[DFT-PBEsol] Ca2Mg3Zn in R-3m: density of states within about 0.2 eV of the Fermi energy = 0.693 states/eV per atom, direction-averaged ωp = 5.157 eV, ωp (basal plane) = 5.070 eV, c-axis Drude plasma frequency = 5.328 eV, ρ0λ averaged over transport directions = 11.91 10⁻¹⁶ Ω m², ρλ perpendicular to the c-axis = 12.27 10⁻¹⁶ Ω m²
[PET-OMAD-S (machine-learned potential)] Ca2Mg3Cu in R-3m: frequency of the lowest Γ-point optical mode (negative values denote imaginary frequencies) = 53.98 cm⁻¹
[DFT-HSE06] TiOs2Ge in Fm-3m: longitudinal sound velocity vl (polycrystalline) = 5.759 km/s, transverse wave speed cT in a polycrystalline solid = 3.189 km/s, θD from elastic constants = 439.5 K
[mBEEF] Sc2Fe3Ir in R-3m: density of states within about 0.2 eV of the Fermi energy = 0.531 states/eV per atom, degree of spin polarisation around EF = -9.31 %, maximum spin magnetic moment on a single atom = 2.479 μB
[DFT-HSE06] MgCdSTe in Pmm2, -4.5% biaxial strain in the (001) plane: theoretical electronic band gap = 1.59 eV
[DFT-PBEsol] SrNiSi2 in R3m: C13 = 43.84 GPa, C33 = 110.7 GPa, C44 = 39.71 GPa, direction-averaged ωp = 3.639 eV, ωp (basal plane) = 4.082 eV, c-axis Drude plasma frequency = 2.531 eV
[DFT-r2SCAN] Y5SbAs4 in Immm (remark: without LO-TO splitting): ω_max(Γ) = 217 cm⁻¹
[SOGGA] RuWP2 in P63/mmc: volume per atom = 13.9 Å3/atom
[rVV10] AsOF in Pna2_1, +3% uniaxial strain along [001], other dimensions held (remark: doubtful: it relaxed to a cell whose proportions differ from the given one's by over 8%): frequency of the lowest Γ-point optical mode (negative values denote imaginary frequencies) = 54.34 cm⁻¹
[mBEEF] ZnAlPS in R3m: E_form = -0.84 eV atom⁻¹
[DFT-HSE06] tricopper silicide in Pm-3m, on the lattice of Ni3Si: theoretical electronic band gap = 0.00 eV
[SCAN0] Hg2SiGeP4 in I-4: theoretical minimum direct energy gap = 2.384 eV